| crystal | space group | case | theory | remark | result |
|---|---|---|---|---|---|
| InGa2Al3Sb6 | P3m1 | - | GGA-PBEsol | - | volume 29.8 Å³ per atom |
| In₅GaS₈ | I4̄ | uniaxially strained by +1% along [110] | GGA-PBEsol | - | volume 22.9 Å³ per atom |
| Ca₂AuP | Fm3̄m | - | r²SCAN | - | density 5.639 g/cm³; mean distance to the nearest neighbour 3.089 Å; lattice constant a 7.133 Å; mean distance from the Ca site to its 8 nearest neighbours 3.089 Å |
| AuGaSe₂ | P4₂/m | (110) biaxial strain, ε = +1% | r²SCAN | - | volume 31.1 Å³ per atom |
| Cu2InAlO4 | C2/m | - | DFT-LDA | doubtful: it includes the strain energy of another functional's geometry | formation energy -1.80 eV per atom |
| Cu3Au-type Mn₃Ge | - | uniaxially strained by +2.4% along [001] | PBEsol+DMFT | - | largest lasting moment of a d shell in the paramagnet 2.925 μB; largest instantaneous moment of a d shell 3.258 μB |
| TaCoGe | P6₃mc | - | r²SCAN | - | volume 14.4 Å³ per atom |
| BeZn₃SeS₃ | Pmm2 | - | r2SCAN+D3(BJ) | - | highest zone-centre vibration of the computed cell 532.0 cm⁻¹ |